First-principles data

the O + Tl system (two neutral atoms in free space) (lowest state identified, negative values mean the thallium end is negative) was studied in scalar-relativistic r2SCAN, where its electric dipole moment μ(r = 1.8 Å) equals 3.44 D.

the gas-phase dissociative electron attachment e⁻ + InMe(SMe) → InMe⁻ + SMe was studied in B2GP-PLYP-D3(BJ)//ωB97X-D3(BJ) (remark: not checked against measurements), where its 0 K thermochemical limit for the reaction equals 1.44 eV.

Gold in an interstitial position (Au_i) in α-silicon nitride (space group P31c, trigonal) was studied in r2SCAN (remark: the spin is unsure; a lower state may be missing), where its number of unpaired spins in charge state +1 equals 0.0, its number of unpaired spins in charge state 0 equals 1, its number of unpaired spins in charge state -1 equals 0.0, its number of unpaired spins in charge state -3 equals 0.0, its number of unpaired spins in charge state -5 equals 0.0 and its m_loc(Au), q = 0, PAW-sphere projection equals 0.36 Bohr magnetons.

The reaction Al(NH3)* + NH3(g) → Al(NH3)2* at a top Al atom (originally bonded to 5 F) on α-AlF3(01-12) at its fivefold-coordinated site (cell area 1.92 nm²) was studied in r2SCAN+rVV10 (remark: not checked against measurements; a state may be metastable), where its ligand uptake energy (negative = exothermic) equals 0.32 eV.

the gas-phase dissociative electron attachment e⁻ + Rh(acac)3 → Rh(acac)2 + acac⁻ (acac: acetylacetonato) was studied in r2SCAN-D4//ωB97X-D3(BJ) (remark: not checked against measurements), where its 0 K thermochemical limit for the reaction equals 0.52 eV.

Within r2SCAN+rVV10, the TiN/o-Hf0.5Zr0.5O2/TiN stack in short circuit ((001)-oriented Pca2_1 film, Ti-terminated (111) electrodes) (8 cation planes thick, ordered alloy, rock-salt TiN strained to fit the film, abrupt single-domain model, polarization counted from cubic fluorite, polarized from bottom to top, with one O vacancy between cation planes 3 and 4 from the bottom, on a site that is threefold in the bulk, one per 79 Å², neutral cell, planes counted from the interface that the polarization points away from) (remark: not checked against measurements; the film became distorted at an interface) is found to have a ΔE_band relative to E_F at cation plane no. 7 (defective − defect-free) of 0.00 eV and a ΔE_band relative to E_F at cation plane no. 8 (defective − defect-free) of 0.00 eV.

HO2 on the bare copper (111) surface (undissociated, 1.14 molecules/nm²) was studied in r2SCAN+rVV10 (remark: at best metastable, as a reacted form is lower in r2SCAN+rVV10), where its adsorbate net charge from Bader analysis equals -0.66 e, its adsorption-induced work function change equals -0.23 eV and its size of the Hirshfeld-partitioned spin moment on the adsorbed species equals 0.00 Bohr magnetons.

Within rev-vdW-DF2, the transfer of one hydrogen atom from adsorbed Mo(NH3)F2 to the Mo/N-terminated β-Mo2N(001) surface to leave adsorbed Mo(NH2)F2 (remark: this method missed its lab check) is found to have a reaction barrier measured from the adsorbed reactant of 0.95 eV.

The reaction CCTBA → Co2(CO)5(C6H10)* + CO* (CCTBA = dicobalt hexacarbonyl tert-butylacetylene) on bare Ru(0001) (1.01 nm² cell, gas at 10 Pa) was studied in transition-state theory on optB88-vdW//r2SCAN+rVV10 (remark: r2SCAN+rVV10 missed its lab check on sticking probabilities; a lower path may exist; other bonds change too; the adsorbed molecule has a nearly broken bond; the product can fall back, so it assumes a further step that takes 1 s; with estimated vibrations), where its lg(r_net / s⁻¹) per site, competing pathways excluded, T = 150 °C equals 4.1, its lg(r_net / s⁻¹) per site, competing pathways excluded, T = 250 °C equals 4.1, its lg(r_net / s⁻¹) per site, competing pathways excluded, T = 350 °C equals 4.0 and its lg(r_net / s⁻¹) per site, competing pathways excluded, T = 450 °C equals 3.8.

Within HSE06, a substitutional carbon impurity at the beryllium site (C_Be) in wurtzite beryllia (Δμ_i = 0 for all elements, relative to the elemental phases) (remark: not checked against measurements) is found to have a defect formation energy of the -4 charge state for E_F at the valence band edge of 36.92 eV.

Within LAK on r2SCAN+rVV10 geometries, 2H-MoS2 (P63/mmc) with a substitutional P_S density of 3.7×10²⁰ cm⁻³ (1% of the S sublattice) (bulk layered material, ordered neutral dopants, lattice constants fixed at pristine r2SCAN+rVV10 values, SOC neglected) (remark: the same calculation in HSE06 missed its lab check) is found to have an optical hole mass with E_F shifted rigidly in the undoped host bands to give the same hole count of 0.780 mₑ and an unscreened plasmon energy of the undoped host at matched hole density in the rigid-band approximation (RBA) of 0.808 eV.

Within r2SCAN on r2SCAN+rVV10 geometries, the reaction Zr-O + H2 → Zr-H + H-O of one molecule with one Zr-O bond in a-ZrO2 (scission of a representative 2.02 Å bond, with 7 O around the attacked zirconium and 3 Zr around the leaving oxygen, whose other bonds lie 107° and 145° from it) (remark: barely checked against measurements; a learned potential made the glass; other bonds change too; probably about 0.2 eV too low, to judge by coupled cluster on molecules; the search is unsure in glasses with a metal; includes the molecule's move from another atom, where it may react more easily; the attacked bond doesn't fully break) is found to have a barrier height from the molecule's lowest-energy configuration adjacent to the bond of 1.46 eV.